r²SCAN-D4//ωB97X-D3(BJ) gives electron-impact cracking of POI₂ gas to PI₂⁺ + O + 2e⁻ (remark: not checked against measurements) a thermochemical threshold Eth(0 K) of 13.17 eV.

r²SCAN-D4//ωB97X-D3(BJ) predicts that the gas-phase dissociative ionization e⁻ + SnCl2(py) → SnCl2 + pyridine⁺ + 2 e⁻ (py: pyridine) (remark: not checked against measurements) has a thermochemical threshold Eth(0 K) of 9.85 eV.

B2GP-PLYP-D3(BJ)//ωB97X-D3(BJ) gives the F-loss channel forming CF₃CH(CF₂)OH⁻ in DEA to gaseous (CF₃)₂CHOH (parent molecule: hexafluoroisopropanol) (remark: not checked against measurements) a thermochemical threshold Eth(0 K) of 3.62 eV.

B2GP-PLYP-D3(BJ)//ωB97X-D3(BJ) gives the gas-phase dissociative ionization e⁻ + LaCl2(SMe) → LaCl2⁺ + SMe + 2 e⁻ (remark: not checked against measurements) a thermochemical threshold Eth(0 K) of 9.68 eV.

CCSD(T)//ωB97X-D3(BJ) predicts that the gas-phase dissociative electron attachment e⁻ + GaMeF2 → GaMeF + F⁻ (remark: not checked against measurements) has a thermochemical threshold Eth(0 K) of 2.24 eV.

CCSD(T)//ωB97X-D3(BJ) gives the electron-induced heterolytic cleavage MoF₄ → MoF₃⁺ + F⁻ in the gas phase (remark: not checked against measurements) a thermochemical threshold Eth(0 K) of 10.66 eV.

ωB97M-V//ωB97X-D3(BJ) gives the gas-phase dissociative ionization e⁻ + MgH(OiPr) → Mg(OiPr) + H⁺ + 2 e⁻ (remark: not checked against measurements) a thermochemical threshold Eth(0 K) of 16.53 eV.

B2GP-PLYP-D3(BJ)//ωB97X-D3(BJ) gives electron-impact cracking of AsOCl₂ gas to AsOCl⁺ + Cl + 2e⁻ (remark: not checked against measurements) a thermochemical threshold Eth(0 K) of 11.91 eV.

B2GP-PLYP-D3(BJ)//ωB97X-D3(BJ) gives the gas-phase DEA channel SnH₃(CF₃) + e⁻ → SnH₃⁻ + CF₃ (remark: not checked against measurements) a thermochemical threshold Eth(0 K) of 0.99 eV.

PBE0-D3(BJ)//ωB97X-D3(BJ) gives the gas-phase dissociative ionization e⁻ + HfCl2(OMe)2 → HfCl2(OMe)⁺ + OCH3 + 2 e⁻ (remark: not checked against measurements) a thermochemical threshold Eth(0 K) of 12.17 eV.

PBE0-D3(BJ)//ωB97X-D3(BJ) gives the dipolar dissociation (DD) channel e⁻ + TaCl(NH₂) → [NH₂]⁻ + [TaCl]⁺ + e⁻ (gas phase) (remark: not checked against measurements; a ground state's spin is unsure) a thermochemical threshold Eth(0 K) of 11.38 eV.

PBE0-D3(BJ)//ωB97X-D3(BJ) gives the gas-phase ion-pair formation e⁻ + MoO(OEt) → MoO⁻ + OEt⁺ (rearranged) + e⁻ (remark: not checked against measurements; a ground state's spin is unsure) a thermochemical threshold Eth(0 K) of 9.81 eV.